[DFT-PBEsol] B2PAs (P-4m2), +1.5% biaxial strain in the (100) plane: lowest zone-center optical phonon frequency (negative if imaginary) = 245.9 1/cm
[DFT-PBEsol] Ba2RuInO6 (Fm-3m), +1.5% biaxial strain in the (111) plane (remark: not the ground state): lowest zone-center optical phonon frequency (negative if imaginary) = -66.97 1/cm
[DFT-r2SCAN] HfSnO4 (Cmmm), at 6 GPa: lowest zone-center optical phonon frequency (negative if imaginary) = 103.8 1/cm, mean κ_lat (T = 300 K) = 36.76 W/m·K, mean phonon thermal conductivity κ_ph at 300 K, excluding phonon-isotope scattering = 37.52 W/m·K
[DFT-r2SCAN] Ag2HgSnS2TeSe (P1): lowest zone-center optical phonon frequency (negative if imaginary) = 20.47 1/cm
[PET-OMat-S+D3(BJ) (machine-learned potential)] CuPt-ordered InAlP2 (R3m), -2% biaxial strain in the (0001) plane: lowest zone-center optical phonon frequency (negative if imaginary) = 62.48 1/cm, mean κ_lat (T = 300 K) = 32.69 W/m·K, κ_lat ⊥ c at 300 K = 35.06 W/m·K, lattice thermal conductivity parallel to c (300 K) = 27.95 W/m·K, mean phonon thermal conductivity κ_ph at 300 K, excluding phonon-isotope scattering = 32.78 W/m·K
[DFT-HSE06] KBiIn2I5Cl (P1): lowest zone-center optical phonon frequency (negative if imaginary) = 26.84 1/cm
[rVV10] Al2Te5 (Cmc21): lowest zone-center optical phonon frequency (negative if imaginary) = 19.11 1/cm
[DFT-r2SCAN] CoIrF6 (R-3), at 3 GPa: lowest zone-center optical phonon frequency (negative if imaginary) = -508.4 1/cm